First-principles data

r2SCAN+SOC gives the (100) surface of Sr-Mg-In-Sn compound SrMg2InSn (I4mm) (11.7 Å thin film) (remark: doubtful: it includes the strain energy of another functional's geometry) a surface energy per unit area of 0.83 J/m^2.